Calculated properties

## Cu3Ge2Pd4 in C2/m
r2SCAN results
Vzz at the Ge nucleus: 5.81 ×10²¹ V/m²
EFG asymmetry (Ge): 0.16
magnitude of e²qQ/h at the Ge site: 27.6 MHz
highest nuclear quadrupole resonance frequency of germanium: 4.58 MHz